{"formula": "KUF6", "sg": "R-3, rhombohedral", "xc": "HSE06", "maximum local spin moment [Bohr magnetons]": 0.858}
{"formula": "PdSbF6", "sg": "Fm-3m, cubic", "xc": "PBEsol", "near-Fermi-level density of states (DOS, window half-width ≈ 0.2 eV) [states/eV per atom]": 0.530, "arithmetic mean of the Voigt and Reuss shear moduli [GPa]": 16.12, "Young's modulus E in the Hill approximation [GPa]": 44.78, "elastic stiffness coefficient c11 [GPa]": 118.2, "elastic stiffness coefficient c12 [GPa]": 41.57, "elastic stiffness coefficient c44 [GPa]": 8.22}
{"formula": "Sn2BiSbSe5", "sg": "Cm", "case": "neutral Sn-on-Bi antisite, 36-atom cell, from the pure elements", "xc": "HSE06", "remark": "doubtful: it includes the strain energy of another functional's geometry", "formation enthalpy [eV]": -0.1}
{"formula": "cubic KTaO3", "case": "Ru replacing Ta, 1-in-8 replacement", "xc": "HSE12", "calculated largest E_g near the Fermi energy [eV]": 2.469, "calculated electronic gap between occupied and empty levels [eV]": 2.469, "net spin magnetic moment per cell [Bohr magnetons]": 3, "maximum local spin moment [Bohr magnetons]": 1.831, "expt.": "undoped KTaO3 (perovskite, cubic, Pm-3m): band gap 3.65 eV (77 K, second of two analyses, Faraday effect)"}
{"formula": "SrCu2SiS4", "sg": "I-42m", "case": "(100) surface, 15.3 Å film", "xc": "LDA", "valence band maximum below the vacuum level [eV]": 4.9}
{"formula": "WAlO4", "sg": "C2/m, monoclinic", "case": "Au replacing W, 1-in-6 replacement", "xc": "PBEsol", "lattice parameter a [Å]": 9.177, "b [Å]": 5.802, "c-axis lattice parameter [Å]": 4.595, "mean distance between the dopant and its 6 nearest neighbours [Å]": 2.240, "volume change per atom [%]": 2.759}
{"formula": "MgLa2Co2", "sg": "P4/mbm, tetragonal", "xc": "PET-OMat-S (machine-learned potential)", "mean atomic volume [Å^3/atom]": 23}
{"formula": "Ba2Ir3O9", "sg": "I23, cubic", "case": "B replacing O (site 2 of 2), 1-in-18 replacement", "xc": "mBEEF", "near-Fermi-level density of states (DOS, window half-width ≈ 0.4 eV) [states/eV per atom]": 0.523}
{"formula": "CuAgIn12Bi2", "sg": "I4/mmm", "xc": "r²SCAN+SOC", "remark": "doubtful: it includes the strain energy of another functional's geometry", "alloy formation enthalpy from the P4/mmm parent compounds AgIn6Bi and CuIn6Bi [meV per atom]": -2.818}
{"formula": "MnBiS2Br", "sg": "C2/m, monoclinic", "case": "neutral antisite Bi on the S sublattice (3-fold site), supercell size: 30 atoms, reference: pure elements", "xc": "PBEsol", "remark": "not the ground state", "formation enthalpy [eV]": 1.9}
{"formula": "BaMg2S3", "sg": "Immm, orthorhombic", "case": "neutral Ba vacancy, calculated in a cell of 30 atoms", "xc": "LDA", "remark": "doubtful", "net spin magnetic moment per cell [Bohr magnetons]": 0.001}
{"formula": "V5Se4", "sg": "I4/m, tetragonal", "case": "Co replacing vanadium (12-fold site), 1-in-15 replacement", "xc": "PBEsol", "near-Fermi-level density of states (DOS, window half-width ≈ 0.4 eV) [states/eV per atom]": 0.819}
{"formula": "chalcopyrite AgInSe2(110) slab", "sg": "I-42d, tetragonal", "case": "8.6 Å thick", "xc": "PBEsol", "calculated energy band gap [eV]": 1.1, "expt.": "bulk AgInSe2 (chalcopyrite, I-42d): band gap 1.24 eV (300 K)"}
{"formula": "Fe7GaAl4", "sg": "P-3m1", "case": "(10-10) surface, 10.5 Å film", "xc": "PBEsol", "near-Fermi-level density of states (DOS, window half-width ≈ 0.2 eV) [states/eV per atom]": 0.838, "spin polarisation near the Fermi level [%]": -41.40, "maximum local spin moment [Bohr magnetons]": 2.533}
{"formula": "CoPt2(110) slab", "sg": "I4/mmm, tetragonal", "case": "9.6 Å thick", "xc": "r2SCAN", "work function Φ [eV]": 5.2}
{"formula": "HgZn2CdS4", "sg": "Pm, monoclinic", "xc": "HSE06", "remark": "doubtful: it includes the strain energy of another functional's geometry", "alloy formation enthalpy from the Amm2 parent compounds HgZn3S4 and HgCd3S4 [meV per atom]": 15.94}